| Compound | Space group | Case | Functional | Remark | Result |
|---|---|---|---|---|---|
| α-nickel diarsenide | - | r²SCAN geometry, a < b < c setting | r2SCAN+SOC | - | areal ballistic conductance for transport normal to the (001) plane 0.143 ×10¹⁵ S/m²; areal ballistic conductance for transport normal to the (100) plane 0.118 ×10¹⁵ S/m²; areal ballistic conductance for transport normal to the (010) plane 0.122 ×10¹⁵ S/m²; areal ballistic conductance for transport normal to the (110) plane 0.123 ×10¹⁵ S/m²; areal ballistic conductance for transport normal to the (101) plane 0.127 ×10¹⁵ S/m²; areal ballistic conductance for transport normal to the (011) plane 0.135 ×10¹⁵ S/m² |
| L21 Ni2ZrSn | - | r2SCAN lattice parameters and atomic positions | LAK | - | areal ballistic conductance for transport normal to the (001) plane 0.508 ×10¹⁵ S/m²; areal ballistic conductance for transport normal to the (110) plane 0.523 ×10¹⁵ S/m²; areal ballistic conductance for transport normal to the (111) plane 0.545 ×10¹⁵ S/m² |
| palladosilicide (palladium silicide) | - | r2SCAN lattice parameters and atomic positions | LAK | - | areal ballistic conductance for transport normal to the (0001) plane 0.486 ×10¹⁵ S/m²; areal ballistic conductance for transport normal to the (10-10) plane 0.368 ×10¹⁵ S/m²; areal ballistic conductance for transport normal to the (11-20) plane 0.377 ×10¹⁵ S/m²; areal ballistic conductance for transport normal to the (10-11) plane 0.448 ×10¹⁵ S/m² |
| cubic RbBi2 | Fd-3m, no. 227 | r2SCAN lattice parameters and atomic positions | HSE06 | without dispersion, so weakly bound layers or chains may lie too far apart | areal ballistic conductance for transport normal to the (001) plane 0.500 ×10¹⁵ S/m²; areal ballistic conductance for transport normal to the (110) plane 0.508 ×10¹⁵ S/m²; areal ballistic conductance for transport normal to the (111) plane 0.455 ×10¹⁵ S/m² |
| orthorhombic Nb2B3 | Cmcm, no. 63 | r2SCAN-optimized geometry with lattice parameters c < a < b | PBEsol | - | areal ballistic conductance for transport normal to the (001) plane 0.820 ×10¹⁵ S/m²; areal ballistic conductance for transport normal to the (100) plane 0.709 ×10¹⁵ S/m²; areal ballistic conductance for transport normal to the (010) plane 0.570 ×10¹⁵ S/m²; areal ballistic conductance for transport normal to the (110) plane 0.706 ×10¹⁵ S/m²; areal ballistic conductance for transport normal to the (101) plane 0.736 ×10¹⁵ S/m²; areal ballistic conductance for transport normal to the (011) plane 0.817 ×10¹⁵ S/m² |
| orthorhombic NbPSe | Immm, no. 71 | r²SCAN geometry, a < b < c setting | PBEsol | - | areal ballistic conductance for transport normal to the (111) plane 0.385 ×10¹⁵ S/m² |
| B2 RuGa | Pm-3m, no. 221 | r2SCAN lattice parameters and atomic positions | PBEsol | - | areal ballistic conductance for transport normal to the (001) plane 1.26 ×10¹⁵ S/m²; areal ballistic conductance for transport normal to the (110) plane 1.32 ×10¹⁵ S/m²; areal ballistic conductance for transport normal to the (111) plane 1.33 ×10¹⁵ S/m² |
| orthorhombic Ni3Sn | Pmmn, no. 59 | in the setting with a < b | r2SCAN+SOC | not checked against measurements | areal ballistic conductance for transport normal to the (111) plane 0.745 ×10¹⁵ S/m²; orientation-averaged ballistic conductance per unit area 0.731 ×10¹⁵ S/m² |